compound; symmetry; method; result
monoclinic sodium copper iron oxide (Na2CuFeO4); C2/m, No. 12; r2SCAN+U; atomic volume 10.3 Å3/atom
triclinic Pd2TeS6; P-1, No. 2; HSE06+D3; "calculated smallest direct gap 1.38 eV; calculated density 5.04 g/cm^3; energy relative to the most stable decomposition products 105 meV per atom"